Simulation summary

| crystal | symmetry | functional | mean distance from the Cs site to its first shell of neighbours [Å] |
|---|---|---|---|
| Cs4SeS5 | Cm | DFT (r2SCAN) | 3.826 |
| NaLiCs2S2 | C2/m | DFT (PBEsol) | 3.391 |